Q: What does DD-RSH-CAM give for Cu on Hf's site in HfO2 in Pca21 (remark: less sure for a partly filled d or f shell; this method missed its lab check)?
A: The E(+1/−2) - E_VBM is 1.84 eV, the E_CBM - E(+1/−2) is 5.27 eV, the E(−2/−3) - E_VBM is 5.66 eV and the E_CBM - E(−2/−3) is 1.44 eV.

Task: estimate the r2SCAN with HSE06 band edges result for the Cu_C defect in 4H-CSi (on the 2a site with 4 Si neighbours at a mean 1.89 Å) (remark: less sure for a partly filled d or f shell; a charge may not be stable; the host's gap may be too narrow; this method missed its lab check).
Answer: E(+2/+1) - E_VBM 1.34 eV, E_CBM - E(+2/+1) 1.79 eV, E(−1/−2) - E_VBM 3.08 eV and E_CBM - E(−1/−2) 0.06 eV

Task: estimate the DFT-HSE06 result for the Rh_Si defect in β-N4Si3 (in its lowest form at each charge) (remark: not checked against measurements).
Answer: E(0/−1) - E_VBM 2.15 eV, pressure dependence of the (0/-1) level above EV, d(ET − EV)/dP 17 meV/GPa and pressure dependence of the (0/-1) level depth below EC, d(EC − ET)/dP -4 meV/GPa

Q: What does DFT-HSE06 give for the Mg_i defect in Si (net spin 0 μB at charge +2 and 1 μB at charge +1) (remark: depends on the cell's size)?
A: The E(+2/+1) - E_VBM is 0.89 eV and the E_CBM - E(+2/+1) is 0.25 eV.
Experiment gives Si (Fd-3m) a defect level below the conduction band of 256 meV (for Mg, interstitial singly ionized Mg+, double donor, approximate ionisation limit, photoconductivity spectroscopy) and a defect level below the conduction band of 107.5 meV (for Mg, double donor, interstitial, neutral Mg0).

Task: estimate the r2SCAN+rVV10 result for Au substitutional at the Mo site of freestanding single-layer 2H-MoS2 (remark: such values missed their lab check).
Answer: E(+2/+1) - E_VBM -0.60 eV, E_CBM - E(+2/+1) 2.37 eV, position of the +2/+1 defect transition level relative to E_vac -6.76 eV, E(+1/0) - E_VBM 0.35 eV, E_CBM - E(+1/0) 1.41 eV and position of the +1/0 defect transition level relative to E_vac -5.81 eV

Task: estimate the r2SCAN+rVV10 + SOC result for O at the Te position paired with a vacancy of Te across the layer in a free-standing 2H-MoTe2 monolayer (remark: such values missed their lab check).
Answer: E(0/−1) - E_VBM 0.96 eV, E_CBM - E(0/−1) 0.08 eV and position of the 0/-1 defect transition level relative to E_vac -3.99 eV

Q: What does DD-RSH-CAM give for the Y_Al defect in corundum (Al2O3) (remark: the carriers may be the host's own; a charge may not be stable; the host's gap may be too wide)?
A: The E(+2/+1) - E_VBM is 0.81 eV and the E_CBM - E(+2/+1) is 9.17 eV.

Q: What does DFT-r2SCAN give for As on Si's site next to interstitial H in alpha-quartz SiO2 in P3221 (net spin 1 μB at charge +1 and 0 μB at charge 0, in a metastable form at charge 0) (remark: one charge is never the lowest (negative U); this method missed its lab check)?
A: The E(+1/0) - E_VBM is 1.35 eV and the E_CBM - E(+1/0) is 5.26 eV.

Task: estimate the DFT-HSE06 result for the Va_In defect in bixbyite In2O3 in Ia-3, no. 206 (in its lowest form at each charge) (remark: its two charges lie on unlike sites or axes; not checked against measurements).
Answer: E(0/−3) - E_VBM 2.09 eV

Task: estimate the HISS result for the Sb_Si-Va_Ge associate in zinc-blende Si0.5Ge0.5 (an ordered alloy, net spin 0 μB at charge -1 and 1 μB at charge -2) (remark: it has rearranged away from the named sites; the same atoms are lower as another defect; this method missed its lab check).
Answer: E(−1/−2) - E_VBM 0.71 eV and E_CBM - E(−1/−2) 0.65 eV

Q: What does r2SCAN+rVV10 give for Sc_ad on free-standing ML 2H-WSe2 (remark: the same atoms are lower as another defect; such values missed their lab check)?
A: The E(+1/0) - E_VBM is 1.02 eV, the E_CBM - E(+1/0) is 0.69 eV and the position of the +1/0 defect transition level relative to E_vac is -4.33 eV.

Task: estimate the DFT-r2SCAN result for a vacancy of C in C in Fd-3m (in its lowest form at each charge) (remark: the spin is unsure).
Answer: E(+1/0) - E_VBM 0.35 eV, pressure dependence of the (+1/0) level above EV, d(ET − EV)/dP 0 meV/GPa and pressure dependence of the (+1/0) level depth below EC, d(EC − ET)/dP 5 meV/GPa

Task: estimate the DFT-HSE06 result for Ga-site Se in free-standing GaSe single layer (remark: such values missed their lab check).
Answer: E(−1/−2) - E_VBM 2.89 eV, E_CBM - E(−1/−2) -0.04 eV and position of the -1/-2 defect transition level relative to E_vac -3.42 eV

Q: What does r2SCAN+rVV10 give for the Ag adatom defect in free-standing monolayer h-BN (remark: such values missed their lab check)?
A: The E(+1/0) - E_VBM is 0.51 eV, the position of the +1/0 defect transition level relative to E_vac is -5.53 eV, the E(0/−1) - E_VBM is 4.17 eV and the position of the 0/-1 defect transition level relative to E_vac is -1.87 eV.

Task: estimate the DFT-HSE06 result for Cr_Zr in free-standing monolayer 1T-ZrS2 (remark: such values missed their lab check).
Answer: E(+1/−1) - E_VBM 0.46 eV, E_CBM - E(+1/−1) 1.60 eV and position of the +1/-1 defect transition level relative to E_vac -6.65 eV

Task: estimate the DD-r2SCAN result for the Au_Zr defect in monoclinic O2Zr (in its lowest form at each charge) (remark: not checked against measurements).
Answer: E(+2/+1) - E_VBM 0.76 eV, pressure dependence of the (+2/+1) level above EV, d(ET − EV)/dP 5 meV/GPa and pressure dependence of the (+2/+1) level depth below EC, d(EC − ET)/dP -3 meV/GPa